Simulation summary

- Cu₄F₅LiMg₅O₂₀S₅ [P1̄]: derived from HSE06, and from the study of self-trapping (r2SCAN, with the carrier's self-interaction removed), with any spin-orbit correction calculated band gap, with any spin-orbit shift, less the depth of the self-trapped hole's level 1.36 eV
- Na2CdSiS4 [I-42m]: derived from HSE06, and from the study of self-trapping (r2SCAN, with the carrier's self-interaction removed), with any spin-orbit correction calculated band gap, with any spin-orbit shift, less the depth of the self-trapped hole's level 2.25 eV